Simulation summary

At the GGA-PBEsol level, V_Hf-mediated Si_Hf diffusion in ferroelectric orthorhombic HfO2 (path: the lowest for long-range travel along one line, charge -4) (remark: a rival form or path lies close; not checked against measurements) shows a lowest principal value of the saddle's elastic dipole less the ground state's orientation average (positive if it expands the crystal) of -19.3 eV, a middle principal value of the saddle's elastic dipole less the ground state's orientation average (positive if it expands the crystal) of -13.3 eV and a highest principal value of the saddle's elastic dipole less the ground state's orientation average (positive if it expands the crystal) of -8.6 eV.
At the r²SCAN level, Be migration by the interstitial mechanism in 4H-SiC [P63mc] (path: the lowest for long-range travel within one plane, charge +2) (remark: not checked against measurements) shows a lowest principal value of the saddle's elastic dipole less the ground state's orientation average (positive if it expands the crystal) of -0.3 eV, a middle principal value of the saddle's elastic dipole less the ground state's orientation average (positive if it expands the crystal) of 2.5 eV and a highest principal value of the saddle's elastic dipole less the ground state's orientation average (positive if it expands the crystal) of 8.9 eV.
According to HSE, migration of the indium interstitial in beta-Si3N4 (path: the lowest for long-range travel along one line, charge +1) (remark: not checked against measurements) has a lowest principal value of the saddle's elastic dipole less the ground state's orientation average (positive if it expands the crystal) of -0.5 eV, a middle principal value of the saddle's elastic dipole less the ground state's orientation average (positive if it expands the crystal) of 0.2 eV and a highest principal value of the saddle's elastic dipole less the ground state's orientation average (positive if it expands the crystal) of 0.2 eV.
At the GGA-PBEsol level, Zn migration by the interstitial mechanism in α-quartz SiO2 [P3221] (path: the lowest for long-range travel along one line, charge +2) (remark: not checked against measurements) shows a lowest principal value of the saddle's elastic dipole less the ground state's orientation average (positive if it expands the crystal) of -2.1 eV, a middle principal value of the saddle's elastic dipole less the ground state's orientation average (positive if it expands the crystal) of -1.6 eV and a highest principal value of the saddle's elastic dipole less the ground state's orientation average (positive if it expands the crystal) of 1.9 eV.
According to r²SCAN, migration of the sulfur interstitial in alpha-Al2O3 [R-3c, rhombohedral] (path: the lowest for long-range travel, charge -2) (remark: a rival form or path lies close; not checked against measurements) has a lowest principal value of the saddle's elastic dipole less the ground state's orientation average (positive if it expands the crystal) of -10.4 eV, a middle principal value of the saddle's elastic dipole less the ground state's orientation average (positive if it expands the crystal) of -4.4 eV and a highest principal value of the saddle's elastic dipole less the ground state's orientation average (positive if it expands the crystal) of 6.1 eV.
At the GGA-PBEsol level, V_Ti-mediated Ta_Ti diffusion in rock-salt TiN [Fm-3m, cubic] (path: the lowest for long-range travel) (remark: not checked against measurements) shows a lowest principal value of the saddle's elastic dipole less the ground state's orientation average (positive if it expands the crystal) of -1.8 eV, a middle principal value of the saddle's elastic dipole less the ground state's orientation average (positive if it expands the crystal) of 5.3 eV and a highest principal value of the saddle's elastic dipole less the ground state's orientation average (positive if it expands the crystal) of 31.9 eV.
According to GGA-PBEsol, C migration by the interstitial mechanism in rutile GeO2 [P42/mnm] (path: the lowest for long-range travel, charge +2) (remark: not checked against measurements) has a lowest principal value of the saddle's elastic dipole less the ground state's orientation average (positive if it expands the crystal) of -2.8 eV, a middle principal value of the saddle's elastic dipole less the ground state's orientation average (positive if it expands the crystal) of -0.9 eV and a highest principal value of the saddle's elastic dipole less the ground state's orientation average (positive if it expands the crystal) of 12.5 eV.
According to GGA-PBEsol, V_O-mediated F_O diffusion in MgO [Fm-3m, cubic] (path: the lowest for long-range travel, charge +1) (remark: a rival form or path lies close; not checked against measurements) has a lowest principal value of the saddle's elastic dipole less the ground state's orientation average (positive if it expands the crystal) of 6.1 eV, a middle principal value of the saddle's elastic dipole less the ground state's orientation average (positive if it expands the crystal) of 8.9 eV and a highest principal value of the saddle's elastic dipole less the ground state's orientation average (positive if it expands the crystal) of 16.1 eV.